DFT results

Pd4SnSb3 (space group Imm2) by r2SCAN meta-GGA → nearest neighbours (Pd–Sb) 2.73 Å, nearest neighbours (Pd–Sn) 2.76 Å
Sc3IrCu2 (space group P-3m1) by r2SCAN meta-GGA → width of hyperbolic range 0.00 eV, mean interband ε2 from 800 to 2500 nm 28